Simulation summary

## O vacancy near the amorphous SiO2/β-Ga2O3(-201) interface, 1.0 Å into the β-Ga2O3 from interface 1, at a site bonded to 3 Ga, Fermi level at the VBM of β-Ga2O3, against O2 molecules
HSE06 results
remark: one site in one model; not checked against measurements
formation energy (charge +2): -0.66 eV
formation energy (charge +1): 1.97 eV
formation energy (charge 0): 4.24 eV

## adsorbed cyclic C(CH2CH3)(SiI)CHCHCHCH on the CoSi2(110) surface exposing both Co and Si
rev-vdW-DF2 results
remark: this method missed its lab check
formation energy (against CH4(g), SiH4(g), HI(g) and H2(g)): 4.58 eV

## low-density amorphous InGaZnO4 (mass density 5.24 g/cm³) containing an Cl_i defect, at a site where it rests at charge -1 as a chloride ion, with Cl bonded to In at 2.60 Å, Fermi level at the conduction band minimum, against ½Cl2
HISS results
remark: a learned potential made the glass; not checked against measurements; one site in one model
formation energy (charge -1): -1.69 eV

## N(ads) on Mo(110) with an existing (CH3)3CN coverage of 2.9 nm⁻², A = 1.75 nm²
r2SCAN+rVV10//rev-vdW-DF2 results
remark: the same calculation in rev-vdW-DF2 missed its lab check on clean surfaces
formation energy (against NH3(g) and H2(g)): -1.05 eV

## Al on Ga's site near the interface of pseudomorphic Al0.25Ga0.75N on GaN(0001), 3.6 Å into the GaN from interface 1, the Ga face, (0001), of GaN against Al0.25Ga0.75N, at a site bonded to 4 N, Fermi level at the VBM of GaN, against fcc Al and α-Ga
HISS results
remark: one site in one model; a hybrid's energy for a metal is a doubtful reference; not checked against measurements
formation energy (charge 0): -1.94 eV

## CF3C(O)CHC(CF2)OH adsorbed on Al/Cu-terminated η2-CuAl(001) (axes b < c < a)
rev-vdW-DF2 results
remark: this method missed its lab check; some starts fell apart, so it may be short-lived
formation energy (against H2O(g), CH4(g), HF(g) and H2(g)): 7.35 eV

## a Si vacancy near the interface of SiO2 on relaxed Si0.25Ge0.75(001), 8.0 Å into the Si0.25Ge0.75 from interface 1, at a site bonded to 3 Ge + 1 Si, Fermi level at the VBM of Si0.25Ge0.75, against Si
HSE06 results
remark: one site in one model; includes a wider rearrangement of the stack; not checked against measurements
formation energy (charge -4): 5.79 eV

## V_O filled by one H in amorphous In-Si-O, In:Si = 14:1, mean over sites, EF = Ec, versus ½O2 and ½H2
HISS results
remark: a learned potential made the glass; not checked against measurements
formation energy (charge +1): 3.26 eV

## Al(CH3) adsorbed on Al-terminated Al3Ti(110) precovered with 5.7 Al(CH3) per nm², A = 1.4 nm²
optB88-vdW//rev-vdW-DF2 results
remark: the same calculation in rev-vdW-DF2 missed its lab check on clean surfaces; the layer has a lower arrangement that the search missed; the search may have missed a lower arrangement of the layer
formation energy (against Al(s), CH4(g) and H2(g)): 0.14 eV
change in adsorption energy from the clean surface (positive if weaker): 0.19 eV

## Rh(cyclo[CCHCHCHCH]) adsorbed on Al/Rh-terminated RhAl(110) precovered with 3.0 Cl per nm², A = 1.01 nm²
r2SCAN+rVV10//rev-vdW-DF2 results
remark: the same calculation in rev-vdW-DF2 missed its lab check on clean surfaces
formation energy (against Rh(s), CH4(g) and H2(g)): 6.68 eV

## CHCC adsorbed on Al/Ru-terminated RuAl(110)
r2SCAN+rVV10//rev-vdW-DF2 results
remark: the same calculation in rev-vdW-DF2 missed its lab check; the slab's lower magnetic state isn't used
formation energy (against CH4(g) and H2(g)): 4.23 eV

## CHC adsorbed on O-precovered Rh(211) with 19.7 O atoms per nm², A = 1.07 nm²
RPBE//rev-vdW-DF2 results
remark: the same calculation in rev-vdW-DF2 missed its lab check on clean surfaces; the surface itself rearranges; the layer rearranges into a higher form than its reference, and a lower one may exist; an adsorbed state may be short-lived; may include a further rebuilding of the surface
formation energy (against CH4(g) and H2(g)): 4.54 eV
change in adsorption energy from the clean surface (positive if weaker): 2.26 eV

## CH2C(O)CCO adsorbed on O-precovered Ir(211) with 3.7 O atoms per nm², A = 1.09 nm²
r2SCAN+rVV10//rev-vdW-DF2 results
remark: the same calculation in rev-vdW-DF2 missed its lab check on clean surfaces
formation energy (against CH4(g), H2O(g) and H2(g)): 5.97 eV
change in adsorption energy from the clean surface (positive if weaker): 1.05 eV

## an O vacancy near the interface of HfO2 on Ge(001), 1.2 Å into the amorphous HfO2 from interface 1, the upper (001) face of Ge against HfO2, at a site bonded to 1 Ge + 1 Hf, Fermi level at the VBM of Ge, against O2 molecules
HISS results
remark: one site in one model; includes a wider rearrangement of the stack; the defect moves or rebonds away from this site; not converged with the cell's size; a lower structure may be missing; not checked against measurements
formation energy (charge +2): -0.92 eV

## CH2(ads) on Ru(0001) (1.9 CH3C5H4/nm² preadsorbed), A = 1.59 nm²
rev-vdW-DF2 results
remark: this method missed its lab check on clean surfaces
formation energy (against CH4(g) and H2(g)): 0.51 eV

## In vacancy near the Al2O3/InP(001) interface with In termination, 1.2 Å into the InP from interface 1, the upper cation-terminated (001) face of InP against Al2O3, at a site bonded to 2 O + 2 P, Fermi level at the VBM of InP, against tetragonal In
HSE06 results
remark: one site in one model; the defect moves or rebonds away from this site; a hybrid's energy for a metal is a doubtful reference; not checked against measurements
formation energy (charge 0): 2.28 eV

## chlorine interstitial (Cl_i) in a-In-Ga-Zn-O with In:Ga:Zn = 4:2:3, at a site where it rests at charge -1 as a chloride ion, with Cl bonded to Zn at 2.62 Å, In at 2.71 Å, Zn at 2.78 Å, In at 2.82 Å, In at 2.82 Å, Fermi level at the conduction band minimum, against ½Cl2
HISS results
remark: a learned potential made the glass; not checked against measurements; one site in one model; includes a lasting rearrangement of the glass
formation energy (charge -1): -2.08 eV

## substitutional Zn on an Hf site near the amorphous HfO2/amorphous InGa3Zn2O8 interface, a-HfO2 side of interface 1, 1.7 Å in, bonded to 6 O, EF = E_VBM of amorphous InGa3Zn2O8, against elemental hcp Zn and hcp Hf
r2SCAN results
remark: one site in one model; not converged with the cell's size; not checked against measurements
formation energy (charge -1): 10.20 eV
formation energy (charge -2): 11.10 eV

## AlH2 adsorbed on the ZrAl3(110) surface, D0₂₃ structure, Al-terminated
RPBE//rev-vdW-DF2 results
remark: the same calculation in rev-vdW-DF2 missed its lab check
formation energy (against Al(s) and H2(g)): -0.18 eV

## O-vacancy defect close to the Al2O3-on-GaAs(001) interface (GaAs termination: Ga), 0.1 Å into the amorphous Al2O3 from interface 2, the lower cation-terminated (001) face of GaAs against Al2O3, at a site bonded to 1 Al + 2 Ga, Fermi level at the VBM of GaAs, against O2 molecules
HSE06 results
remark: one site in one model; not checked against measurements
formation energy (charge +1): 4.41 eV
formation energy (charge 0): 4.16 eV
formation energy (charge -1): 5.70 eV
formation energy (charge -2): 7.31 eV

## SiH3SiH2 adsorbed on the O-precovered (7.3 nm⁻²), Si-terminated (112) surface of tetragonal MoSi2, A = 1.24 nm²
optB88-vdW//rev-vdW-DF2 results
remark: the same calculation in rev-vdW-DF2 missed its lab check on clean surfaces; the surface itself rearranges; the layer rearranges into a lower form than its reference; may include a further rebuilding of the surface
formation energy (against SiH4(g) and H2(g)): -0.92 eV
change in adsorption energy from the clean surface (positive if weaker): 0.01 eV

## CH3C(CH2)NCHCH on the Ni/Si-terminated NiSi(010) surface (b < a < c setting)
optB88-vdW//rev-vdW-DF2 results
remark: the same calculation in rev-vdW-DF2 missed its lab check
formation energy (against CH4(g), NH3(g) and H2(g)): 3.71 eV

## Al(N(CH3)2)3Cl/Ni2Al3(10-11) (Al-terminated)
optB88-vdW//rev-vdW-DF2 results
remark: the same calculation in rev-vdW-DF2 missed its lab check
formation energy (against Al(s), CH4(g), NH3(g), HCl(g) and H2(g)): -0.41 eV

## dmap adsorbed on Al-terminated θ-CuAl2(001) precovered with 10.9 O per nm², 1.83 nm² cell, dmap: 1-dimethylamino-2-propoxide
RPBE//rev-vdW-DF2 results
remark: the same calculation in rev-vdW-DF2 missed its lab check on clean surfaces; the surface itself rearranges; the layer has a lower arrangement that the search missed
formation energy (against CH4(g), H2O(g), NH3(g) and H2(g)): 4.31 eV